{"formula": "NiIn₂Te₄", "sg": "I4̄, No. 82", "xc": "optPBE-vdW", "average DOS within approximately ±0.4 eV of the Fermi level [states/eV per atom]": 0.741}
{"formula": "(100) Co₃Ni surface", "sg": "I4/mmm, No. 139", "case": "7.0 Å thin film", "xc": "BLYP", "remark": "doubtful: it includes the strain energy of another functional's geometry", "specific surface energy [J/m^2]": 2.0}
{"formula": "(110) CoCu₂Al₂ surface", "sg": "I4mm, No. 107", "case": "6.3 Å thin film", "xc": "DFT-HSE06", "remark": "doubtful", "spin polarization near the Fermi level [%]": 9.05}
{"formula": "HfZr₂Se₃Te₃", "sg": "Cm, No. 8", "case": "two-dimensional structure, thickness 1 layer", "xc": "mBEEF", "average DOS within approximately ±0.2 eV of the Fermi level [states/eV per atom]": 0.163}
{"formula": "(112̄0) Ir₃Zn surface", "sg": "P6̄m2, No. 187", "case": "6.8 Å thin film", "xc": "DFT-PBEsol", "⟨d_NN⟩ [Å]": 2.572, "separation of the film's two opposite outermost atomic planes [Å]": 5.531, "minimum distance between any two atoms [Å]": 2.552}
{"formula": "HfTi₃C₂N₂", "sg": "Pmmm, No. 47", "case": "neutral vacant Ti site (VTi) (next to 2 C and 4 N), 32-atom supercell", "xc": "DFT-r2SCAN", "average outward relaxation of the first-neighbor shell around the defect [Å]": 0.120, "maximum atomic displacement in the host lattice [Å]": 0.150}
{"formula": "MnAgZn", "sg": "P4/nmm, No. 129", "xc": "DFT-PBEsol", "average DOS within approximately ±0.2 eV of the Fermi level [states/eV per atom]": 0.550}
{"formula": "IrGe4", "sg": "P3121", "case": "Bi substituting for Ge (site 2 of 3), 1 in 24", "xc": "DFT (LDA)", "remark": "doubtful: it includes the strain energy of another functional's geometry", "substitutional energy [eV]": 0.7}
{"formula": "Ag₂HgSiSe₄", "sg": "I4̄2m, No. 121", "xc": "DFT-PBEsol", "volume [Å³/atom]": 25}
{"formula": "Y4PtZn2Al", "sg": "R-3m", "case": "(11-20) surface, 7.5 Å film", "xc": "DFT-r2SCAN", "⟨d_NN⟩ [Å]": 2.969, "separation of the film's two opposite outermost atomic planes [Å]": 5.278, "minimum distance between any two atoms [Å]": 2.774}
{"formula": "(100) AuAg₂In surface", "sg": "I4/mmm, No. 139", "case": "4.1 Å thin film", "xc": "DFT-r2SCAN", "remark": "doubtful", "work function Φ [eV]": 4.2}
{"formula": "Mg2Zn3SSe4", "sg": "Imm2", "xc": "PET-OMat-S (machine-learned potential)", "K_0 [GPa]": 53}